compound, space group, case, functional, remark, result
Sc4PSe2S, P2/m, "neutral P_Se (site 1 of 2), supercell of 32 atoms", rMS-RPBEl, -, mean density of states in a window of roughly ±0.4 eV centred on EF 0.429 states/eV per atom
Al2Cu4AgNi, R3m, "neutral Al_Ag, supercell of 32 atoms", PBEsol, -, mean density of states in a window of roughly ±0.4 eV centred on EF 0.312 states/eV per atom
Au2NiSc3, P-3m1, -, TASK, -, mean density of states in a window of roughly ±0.4 eV centred on EF 0.615 states/eV per atom
CoRuVMg, F-43m, "neutral Va_Ru, supercell of 32 atoms", HSE06, "doubtful: the average over energy may be far from the value at the Fermi level itself, and can even change the other way", mean density of states in a window of roughly ±0.4 eV centred on EF 0.281 states/eV per atom
V3Ru, Fm-3m, "neutral V vacancy (next to 4 Ru and 4 V), 32-atom cell", r2SCAN+SOC, -, mean density of states in a window of roughly ±0.4 eV centred on EF 0.822 states/eV per atom
barium disilicide (BaSi2), P6/mmm, "Ni_Si, substitution level 1/24", HSE06, -, mean density of states in a window of roughly ±0.4 eV centred on EF 0.369 states/eV per atom
Mg5Zn, R32, "Al substituting for Zn, 1 in 8", r2SCAN+SOC, -, mean density of states in a window of roughly ±0.4 eV centred on EF 0.318 states/eV per atom
hexagonal Pd2Ge, P-62m, "Bi_Ge (site 1 of 2), 5.56% Bi doping", MVS, -, mean density of states in a window of roughly ±0.4 eV centred on EF 0.218 states/eV per atom
NiRuSi, Pnma, -, HSE12s, -, mean density of states in a window of roughly ±0.4 eV centred on EF 0.505 states/eV per atom
Sr2TiTaO6, Fm-3m, "neutral O vacancy, 30-atom cell", HSE06, -, mean density of states in a window of roughly ±0.4 eV centred on EF 0.239 states/eV per atom
Ge2BiInTe5, P3m1, -, LDA, -, mean density of states in a window of roughly ±0.4 eV centred on EF 0.307 states/eV per atom
Zr2NiGe2, C2/m, "Cu substituting for Ni, 1 in 6", optB86b-vdW, -, mean density of states in a window of roughly ±0.4 eV centred on EF 0.530 states/eV per atom
PdNiCuIn2, P3m1, -, r2SCAN-L, -, mean density of states in a window of roughly ±0.4 eV centred on EF 0.506 states/eV per atom
NbRu2Cu, P4/mmm, "neutral Ru vacancy, 32-atom cell", r2SCAN+SOC, -, mean density of states in a window of roughly ±0.4 eV centred on EF 0.827 states/eV per atom
La8GeTe4S3, R-3m, "neutral Vac_Te (site 1 of 2), supercell of 32 atoms", r2SCAN, -, mean density of states in a window of roughly ±0.4 eV centred on EF 0.513 states/eV per atom
AlCo3, Fm-3m, -, SOGGA, -, mean density of states in a window of roughly ±0.4 eV centred on EF 1.197 states/eV per atom; near-EF spin polarization -65.53 %; maximum local spin moment 1.724 μ_B